Computed values

1. amorphous SiO2 with 4.1 F per nm², ligand transfer F* + BBr3 → Br* + BFBr2, which hands Br to a top Si atom (originally bonded to 3 O and 1 F), 1.45 nm² cell: r2SCAN+rVV10 (remark: one patch of a glass that a learned potential made; the surface is metastable, as it has a lower form) length of the new Br-Si bond in the product 2.17 Å